First-principles data

At the PBEsol level, a two-dimensional structure of H$_{2}$P$_{2}$ZrO$_{6}$ shows an ionization potential of 6.56 eV.

At the r2SCAN level, a two-dimensional structure of uranyl fluoride (UO$_{2}$F$_{2}$) (R$\bar{3}$m, No. 166) (2 layers thick) shows an ionization potential of 9.16 eV.